crystal, space group, case, functional, remark, maximum local spin moment [μ_B]
MgAg2MnO4, "P2/m, No. 10", -, r2SCAN meta-GGA, -, 2.894
AmCl3, P63/m, -, DFT (PBEsol), -, 5.793
Ti3Mn4Cr, "Im-3m, No. 229", -, DFT-LDA, doubtful: the smearing may have much effect on the result, 0.000
Hf3MnN(110) surface, "Cmcm, No. 63", 12.4 Å thick, HSE06 hybrid DFT, -, 4.341